Computed values

Formula  Symmetry  Case  Functional  Remark  Result
Mg3Cd3S5Te  Cm  P at the S position (site 3 of 5), 1/15 substitution  PET-OMat-S (machine-learned potential)  -  substitution energy 1.7 eV
LaIr2GaGe  P4/nmm  (100)-oriented surface, film 12.6 angstroms in thickness  rev-vdW-DF2  doubtful: it includes the strain energy of another functional's geometry  surface energy σ 1.5 J/m²
ordered Sn0.0625Si0.9375  P3m1  neutral Si vacancy defect (site 9 of 15), Si-rich limit, 64-atom supercell  DFT (PBEsol)  doubtful: the cells may differ in a second way, such as a distortion that only some of them made, so their differences needn't come from the stated change  energy of formation 3.1 eV
Sn2Si3C2Ge3  C2  Fe at the Sn position, 1/6 substitution  r2SCAN+rVV10  -  substitution energy 0.7 eV